First-principles data

When KBa2O6Br (R-3) is calculated with DFT (PBEsol), the lowest zone-center optical phonon frequency (negative if imaginary) is 47.19 1/cm, the average high-frequency dielectric constant is 3.905, the reflectance at 589 nm is 13.96 %, the refractive index at 589 nm is 2.192, the absorption index k at 589 nm is 0.035 and the refractive index at 193 nm is 2.636.
When NaBaAgTiS₄ (I4̄) is calculated with DFT (PBEsol), the lowest zone-center optical phonon frequency (negative if imaginary) is 38.06 1/cm.
When Mg₃RhO₆ (R3̄) is calculated with PET-OMat-S (machine-learned potential), the lowest zone-center optical phonon frequency (negative if imaginary) is 123.5 1/cm.
When Sr4Ga3Ge (Pmm2) is calculated with SevenNet-0 (machine-learned potential), the lowest zone-center optical phonon frequency (negative if imaginary) is 36.63 1/cm.
When CoPtNi2Ag4 (I4mm) is calculated with hybrid DFT (HSE06) (remark: doubtful), the lowest zone-center optical phonon frequency (negative if imaginary) is 76.04 1/cm.
When Cu₂Bi₂TiO₄SeS (Cmcm) is calculated with MACE-MPA-0 (machine-learned potential), the lowest zone-center optical phonon frequency (negative if imaginary) is -146.9 1/cm.
When beta-indium monoselenide (P6₃/mmc) (uniaxially strained by -1% along [0001]) is calculated with DFT (LDA), the lowest zone-center optical phonon frequency (negative if imaginary) is 22.76 1/cm.
When C18H10Te4 (P-1) (at 4.5 GPa) is calculated with r2SCAN+D3(BJ), the lowest zone-center optical phonon frequency (negative if imaginary) is 49.85 1/cm.
We ran rev-vdW-DF2 on Mo₃WTe₈ (Imm2) and found that its lowest zone-center optical phonon frequency (negative if imaginary) is 21.72 1/cm.
We ran DFT (PBEsol) on wurtzite AlAs (P63mc) (+2% uniaxial strain along [0001], other dimensions held) and found that its lowest zone-center optical phonon frequency (negative if imaginary) is 70.48 1/cm, its average high-frequency dielectric constant is 9.660 and its direction-averaged n(0) is 3.108. Experimentally, unstrained AlAs (F-43m) has an electronic permittivity of 8.16 (300 K) and a refractive index of 2.98 (at 870 nm).
When AgCu7 (P-6m2) is calculated with GFN1-xTB (tight binding), the lowest zone-center optical phonon frequency (negative if imaginary) is -68.62 1/cm.
When La₃NbO₇ (Pnma) (under biaxial strain of -1.2% in the (100) plane) is calculated with DFT (PBEsol), the lowest zone-center optical phonon frequency (negative if imaginary) is 17.43 1/cm, the average high-frequency dielectric constant is 5.075 and the direction-averaged n(0) is 2.253.
We ran SevenNet-0 (machine-learned potential) on Ta₂Ru₄CuNi (P4/mmm) and found that its lowest zone-center optical phonon frequency (negative if imaginary) is 59.19 1/cm.
When V2Pd2GeSi (Pmc21) is calculated with PET-OMat-S (machine-learned potential), the lowest zone-center optical phonon frequency (negative if imaginary) is 90.88 1/cm.
When Pt₂NiAl₄ (R3̄m) is calculated with DFT (PBEsol), the lowest zone-center optical phonon frequency (negative if imaginary) is 60.89 1/cm.
When C10H2I2O2S2 (P21/c) (at 4.5 GPa) is calculated with rVV10, the lowest zone-center optical phonon frequency (negative if imaginary) is 11.05 1/cm.
We ran PET-OMat-S (machine-learned potential) on Na₂Li₂TaO₄ (C2/m) and found that its lowest zone-center optical phonon frequency (negative if imaginary) is 135.2 1/cm.
When Mg₃Sc₂O₆ (R3m) is calculated with MACE-MPA-0 (machine-learned potential), the lowest zone-center optical phonon frequency (negative if imaginary) is 67.91 1/cm.
We ran PET-MAD-S 1.6 (machine-learned potential) on CsRb₃P₂F₁₀ (Pmm2) and found that its lowest zone-center optical phonon frequency (negative if imaginary) is 47.87 1/cm.
When MgZnW₂O₈ (P2) is calculated with DFT (PBEsol), the lowest zone-center optical phonon frequency (negative if imaginary) is 95.22 1/cm, the average high-frequency dielectric constant is 4.938 and the direction-averaged n(0) is 2.222.
We ran DFT (PBEsol) on ScPtCuSn (F4̄3m) and found that its lowest zone-center optical phonon frequency (negative if imaginary) is 84.65 1/cm.
We ran DFT (PBEsol) on MgAuSb (F4̄3m) and found that its lowest zone-center optical phonon frequency (negative if imaginary) is 124.1 1/cm.
We ran SevenNet-0 (machine-learned potential) on Sc₂PSbO₈ (Cmmm) and found that its lowest zone-center optical phonon frequency (negative if imaginary) is 122.9 1/cm.
We ran DFT (LDA) on AgZn₅ (Cmmm) and found that its lowest zone-center optical phonon frequency (negative if imaginary) is 100.8 1/cm.